Calculated properties

With r2SCAN, we obtain for monoclinic gadolinium tungstate a mean onsite force constant of the gadolinium atoms of 194 N/m, a mean onsite force constant of the tungsten atoms of 934 N/m and a mean onsite force constant of the oxygen atoms of 269 N/m.
Calculations on holes in the valence band of reidite (zirconium silicate) (space group I4₁/a) with HSE06+SOC yield a 900 K Seebeck coefficient when doped to 1e+18 carriers per cubic centimeter of 847 μV K⁻¹, a 900 K Seebeck coefficient when doped to 1e+19 carriers per cubic centimeter of 649 μV K⁻¹, a 900 K Seebeck coefficient when doped to 1e+20 carriers per cubic centimeter of 450 μV K⁻¹ and a 900 K Seebeck coefficient when doped to 1e+21 carriers per cubic centimeter of 256 μV K⁻¹.
Calculations on bismuth telluroiodide (space group P3m1) with r²SCAN+rVV10 and r²SCAN yield an elastic modulus c11 of 50.1 GPa, an elastic modulus c12 of 14.6 GPa, an elastic modulus c13 of 10.9 GPa, an elastic modulus c33 of 25.2 GPa, an elastic modulus c44 of 9.3 GPa and an elastic modulus c14 of -5.0 GPa.
Calculations on ordered BeTe₀.₆Se₀.₄ (space group I-4m2) (for T = 300 K) with r2SCAN yield an upper cut-off frequency enclosing 50% of the integrated spectral thermal conductivity κ(ω) for 100 nm grains of 95 cm-1 and an upper cut-off frequency enclosing 90% of the integrated spectral thermal conductivity κ(ω) for 100 nm grains of 148 cm-1.
With r2SCAN, we obtain for strontium nitride fluoride (space group R-3m) (for T = 300 K) an upper cut-off frequency enclosing 50% of the integrated spectral thermal conductivity κ(ω) for 100 nm grains of 89 cm-1 and an upper cut-off frequency enclosing 90% of the integrated spectral thermal conductivity κ(ω) for 100 nm grains of 329 cm-1.
Calculations on electrons in rock-salt YBi (space group Fm-3m) with HSE06+SOC yield a largest ratio of power factor to scattering time at 300 K of 1.1 ×10¹⁰ W/(m K² s), a largest ratio of power factor to scattering time at 600 K of 4.2 ×10¹⁰ W/(m K² s) and a largest ratio of power factor to scattering time at 900 K of 9.4 ×10¹⁰ W/(m K² s).
With r2SCAN, we obtain for scheelite-type silver perrhenate (for T = 300 K) an upper cut-off frequency enclosing 50% of the integrated spectral thermal conductivity κ(ω) for 100 nm grains of 52 cm-1 and an upper cut-off frequency enclosing 90% of the integrated spectral thermal conductivity κ(ω) for 100 nm grains of 343 cm-1.
With r2SCAN, we obtain for Li3LaBi2 (space group P-3m1) (at 600 K) a lattice contribution to the thermal conductivity parallel to a of 1.6 W m-1 K-1, a κph ∥ b of 1.6 W m-1 K-1 and a c-axis phonon thermal conductivity kph of 1.3 W m-1 K-1.